Calculated properties

1. α-Ga₂O₃ (R-3c) containing 2.6×10²¹ cm⁻³ substitutional Ce on Ga sites (6.25% site fraction), without spin-orbit coupling, periodic arrangement of neutral dopant atoms, undoped bulk r2SCAN cell dimensions: TASK on r2SCAN geometries (remark: not checked against measurements; dopant states pin the Fermi level, so the carrier count is an estimate; the valence band edge is ill-defined) mean energy of the second-lowest majority-spin Ce f level in the conduction band (above the valence band edge) 6.16 eV, bottom of the second-lowest majority-spin Ce f level in the conduction band (above the valence band edge) 5.80 eV, top of the second-lowest majority-spin Ce f level in the conduction band (above the valence band edge) 6.37 eV, filling of the second-lowest majority-spin Ce f level in the conduction band 0.0 %, share on Ce of the second-lowest majority-spin Ce f level in the conduction band 94 %